[SevenNet-0 (machine-learned potential)] Zn3S2Te (I-4m2), -3% biaxial strain in the (001) plane: E_strain = 9.188 meV/atom, ⟨σ∥⟩ (tension positive) = -2.136 GPa
[PBE+D3(BJ)] WReSe4 (P-6m2): crystal density = 9.667 g/cc, average nearest-neighbor distance ⟨dNN⟩ = 2.530 Å, a-axis length = 3.278 Å, c lattice constant = 12.66 Å, mean distance between the tungsten site and the 6 closest atoms = 2.538 Å
[GGA-PBEsol] KLiH2S2 (P-4m2), P = 12 GPa: lowest zone-centre optic mode frequency (negative when imaginary) = -446.1 1/cm
[GGA-PBEsol] HfTiO4 (P21): average volume per atom = 10.4 Å^3/atom
[GGA-PBEsol] Zn2Mn3O5 (I4/mmm): D(E) averaged from about 0.2 eV below to about 0.2 eV above EF = 0.294 states/eV per atom, spin polarisation near the Fermi level = 19.56 %, maximum local spin moment = 4.259 Bohr magnetons
[SevenNet-l3i5 (machine-learned potential)] PtNi3Ge2Si2 (P4mm): stiffness matrix element C11 = 136.1 GPa, stiffness matrix element C12 = 143.8 GPa, stiffness matrix element C13 = 138.6 GPa, stiffness matrix element C33 = 304.5 GPa, stiffness matrix element C44 = 39.10 GPa
[LDA] hafnium(IV) selenide (HfSe2), atomically thin sheet, +1.6% in-plane uniaxial strain perpendicular to the shortest lattice vector: VBM depth below vacuum = 5.58 eV
[LDA] ordered CdS0.8Se0.2 (Immm): formation energy per atom = -0.56 eV per atom
[LDA] Janus SnSSe (P3m1), -1.5% (0001) biaxial strain: E_strain = 4.779 meV/atom, ⟨σ∥⟩ (tension positive) = -2.174 GPa
[SevenNet-l3i5 (machine-learned potential)] InAlO3 (R32) (remark: without LO-TO splitting): highest-frequency Γ mode without LO–TO splitting = 672 1/cm
[GFN1-xTB (tight binding)] Mo4S6SeTe (P3m1) (remark: doubtful: it relaxed to a cell whose proportions differ from the given one's by over 8%): B0 = 55 GPa
[WC] Ti2PtPdSi4 (Pm): D(E) averaged from about 0.2 eV below to about 0.2 eV above EF = 0.308 states/eV per atom
[PBE+D3(BJ)] Zn3S2Se (P3m1): average volume per atom = 20.6 Å^3/atom
[LDA] Sn2PtS5Se (P3m1): directional harmonic mean hole mass ⟨1/mh*⟩⁻¹ = 1.061 m_0
[LAK] In2AlNSb2 (I-4m2): average volume per atom = 27.0 Å^3/atom
[GLLB-SC] 1T-stannic sulfide, under biaxial strain of +1.6% in the (0001) plane, other dimensions fixed: electron band mass = 0.44 m_0
[MACE-MPA-0 (machine-learned potential)] hexagonal dipraseodymium trioxide, under biaxial strain of +2% in the (10-10) plane, other dimensions fixed: E_strain = 9.874 meV/atom, ⟨σ∥⟩ (tension positive) = 4.674 GPa
[optB88-vdW] KScZr2O6 (P4/mmm): calculated minimum direct energy gap = 2.000 eV
[GGA-PBEsol] CoRhAl6 (P-6m2): average volume per atom = 14.6 Å^3/atom
[GFN1-xTB (tight binding)] 3R-MoSSe (R3m), -1% biaxial strain in the (0001) plane (remark: doubtful: it relaxed to a cell whose proportions differ from the given one's by over 8%): electron band mass = 0.92 m_0
[MACE-MPA-0 (machine-learned potential)] Pt2Al3 (P-3m1), -1.6% (0001) biaxial strain: lowest zone-centre optic mode frequency (negative when imaginary) = 102.7 1/cm
[r²SCAN] TlInP2 (R3m), -2% biaxial strain in the (11-20) plane: average volume per atom = 26.0 Å^3/atom
[r²SCAN] Ag2PbGeTe4 (Ama2), -1.6% biaxial strain in the (001) plane: a-axis length = 11.01 Å, b = 11.26 Å, c lattice constant = 8.056 Å, crystal density = 6.688 g/cc, average nearest-neighbor distance ⟨dNN⟩ = 2.702 Å, shortest Pb–neighbor distance in the first coordination shell = 3.158 Å
[LDA] Fe2CoNi (Fm-3m), P = 6 GPa: average volume per atom = 10.3 Å^3/atom